Task: estimate the r2SCAN+rVV10 result for tetragonal Cd5TeSe4 (I-4m2, no. 119).
Answer: compression modulus 52 GPa

Q: What does DFT (r2SCAN) give for hexagonal CeMgRh (P-62m, no. 189) (remark: the magnetic order is undecided)?
A: The net spin moment is 0.3 Bohr magnetons per atom.

Q: What does DFT (r2SCAN) give for HoTaN2 (Pnma)?
A: The volume per atom is 12 Å³ per atom.

Task: estimate the DFT (r2SCAN) result for inverse trirutile Cr2WO6 (P42/mnm).
Answer: compression modulus 233 GPa

Task: estimate the r2SCAN, against HSE06's band edges result for a Cl_i center in rhombohedral BaSrO2 (R-3m, no. 166).
Answer: donor transition level below the conduction band minimum 3.23 eV

Q: What does G0W0@r2SCAN give for AlSiCN (P3m1)?
A: The calculated direct QP gap (G₀W₀+SOC) is 5.88 eV and the smallest vertical gap minus band gap by single-shot GW including spin-orbit effects is 0.96 eV.

Task: estimate the DFT (r2SCAN) result for orthorhombic Fe5Co6Si (Immm, no. 71).
Answer: shear modulus of elasticity 120 GPa and E 300 GPa

Task: estimate the DFT (r2SCAN) result for NaAuO2 (P21/c).
Answer: volume per atom 14 Å³ per atom

Task: estimate the DFT (r2SCAN) result for the (010) surface of Ni2Ge (Pnma).
Answer: CO adsorption energy (r2SCAN) -1.78 eV

Task: estimate the hybrid DFT (HSE06) result for triclinic La7Ta8VO8N16 (P1, no. 1).
Answer: calculated E_gap 2.1 eV

Task: estimate the r2SCAN+rVV10 result for the (311) surface of InTe (Fm-3m).
Answer: surface formation energy 0.4 J m-2

Q: What does revTPSS give for orthorhombic La2Pt3Si (Pmm2, no. 25)?
A: The formation enthalpy is -1.0 eV per atom.

Q: What does RPBE give for tetragonal TlCu2S2(001) surface (I4/mmm, no. 139)?
A: The RPBE molecular adsorption energy of O2 is -0.10 eV.

Q: What does DFT (r2SCAN) give for hexagonal UMn6Ge6 (P6/mmm, no. 191) (remark: the magnetic order is undecided)?
A: The largest atomic magnetic moment is 2.64 μB, the spontaneous magnetization is 0.73 T, the magnitude of the spin polarization at the Fermi level is 15 % and the ferromagnetic stabilization energy relative to the lowest competing magnetic order is -23 meV per magnetic atom.

Task: estimate the DFT (r2SCAN) result for the (010) surface of MoPt5 (Cmmm).
Answer: meta-GGA (r2SCAN) adsorption energy for *H -0.49 eV, CO adsorption energy (r2SCAN) -1.759 eV and atomic hydrogen adsorption energy minus CO adsorption energy from the r²SCAN meta-GGA 1.27 eV

Q: What does DFT (r2SCAN) give for monoclinic Mg2HgTe3(010) surface (Cc, no. 9) (remark: on (010), next to Hg and Te)?
A: The DFT-r2SCAN reaction barrier for H2 dissociation from the adsorbed molecular precursor is 1.34 eV, the activation barrier Ea for dissociative adsorption of H2(g) calculated with the r2SCAN functional is 1.248 eV, the r2SCAN energy of H2 fragments coadsorbed on neighboring sites is 0.93 eV and the transition-state energy ETS for dissociative adsorption of H2 (r²SCAN) is 1.25 eV.

Q: What does DFT (r2SCAN) give for YHgIn (P63mc)?
A: The net spin moment is 0.0 Bohr magnetons per atom.

Task: estimate the r2SCANh result for tetragonal Cd7SnSi8P16 (I-4, no. 82) (no spin).
Answer: theoretical density 3.94 g/cc

Q: What does G0W0@r2SCAN, before the exciton give for cubic scandium pyrogermanate (Fd-3m, no. 227)?
A: The calculated Eg (G0W0, no excitonic correction) is 6.44 eV.

Q: What does DFT (r2SCAN) give for rhombohedral LiTi3Rh4(01-18) surface (R-3m, no. 166)?
A: The work function Φ is 4.4 eV.

Task: estimate the DFT (r2SCAN) result for orthorhombic yttrium fluoroselenide(010) surface (Cmcm, no. 63).
Answer: E_vac − E_VBM 5.4 eV

Q: What does DFT (r2SCAN) give for orthorhombic Sc3TaN4(201) surface (Cmmm, no. 65)?
A: The molecular H2 adsorption energy (DFT, r2SCAN) is -0.10 eV.

Q: What does DFT (r2SCAN) give for cubic tricopper arsenide(111) surface (Pm-3m, no. 221)?
A: The surface formation energy is 0.9 J m-2.

Q: What does r2SCAN+rVV10 give for trigonal BiIn3Te2 (P-3m1, no. 164)?
A: The formation enthalpy is -0.3 eV per atom.